Computed values

Q: What does r2SCAN meta-GGA give for NaAlH4 [Cmcm]?
A: The electron band mass is 0.92 mₑ.

Task: estimate the r2SCAN meta-GGA result for IrNiGe2 [Pmc21, orthorhombic].
Answer: D(EF) 0.29 per eV per atom

Task: estimate the r2SCAN+rVV10 result for Bi2InKCs2 [Ibam, orthorhombic].
Answer: a-axis hole effective mass 0.47 mₑ, hole effective mass along c 2.5 mₑ and hole mass along the b-axis 4.1 mₑ

Task: estimate the r2SCAN meta-GGA result for InNbTe2O8 [Pca21, orthorhombic].
Answer: second-order elastic constant C44 22.1 GPa, second-order elastic constant C55 36.3 GPa and second-order elastic constant C66 48.6 GPa

Task: estimate the r2SCAN meta-GGA result for PtNiZr2 [Amm2, orthorhombic].
Answer: DOS(EF) (with SOC) 0.46 per eV per atom and SOC-corrected cohesive energy 6.04 eV per atom

Task: estimate the r2SCAN meta-GGA result for WNa3RbO5 [C2/m, monoclinic].
Answer: energy above hull (E_hull) 0.0 meV atom⁻¹, cohesive energy of the solid 4.77 eV per atom, mass per unit volume 4.61 g/cc and energy of formation including the spin-orbit interaction -2.151 eV per atom

Q: What does r2SCAN meta-GGA give for GaNb6Ge [Pm-3, cubic]?
A: The E_form is -0.28 eV per atom.

Task: estimate the r2SCAN+rVV10 result for HgGdCsS3 [Cmcm, orthorhombic].
Answer: volume 28.4 Å3/atom